Simulation summary

We ran GGA-PBE on LaIrGe (lanthanum iridium germanide) in #129 and found that its crystal density is 10.02 g/cm³, its ΔE vs. competing phases is 38 meV atom⁻¹, its cohesive energy per atom is 5.89 eV/atom and its DOS at the Fermi level is 0.51 per eV per atom.